{"compound": "WOF4(ads) → WF4(ads) + O(ads) on Si-terminated tetragonal WSi2(112), CH3-precovered at 4.8 nm⁻²", "system": "slab area 1.24 × 10⁻¹⁴ cm² per cell", "method": "harmonic transition-state theory on rev-vdW-DF2", "remark": "this method missed its lab check on clean surfaces' barriers; the surface itself rearranges; the layer rearranges into a higher form than its reference, and a lower one may exist; a lower path may have been missed; DFT didn't follow the whole path; may be too fast, as any rise to the separated fragments isn't counted", "lg(k_fwd/s⁻¹) at 200 °C": -3.7, "lg(k_fwd/s⁻¹) at 300 °C": -1.1, "lg(k_fwd/s⁻¹) at 400 °C": 0.8, "log10(reaction probability per collision from the gas) at 300 °C, site blocking by the layer ignored": -14.1}
{"compound": "gaseous CH3SiH(CH3)SiCl2CH3", "method": "ωB97X-D3(BJ)", "electric dipole moment [D]": 2.35}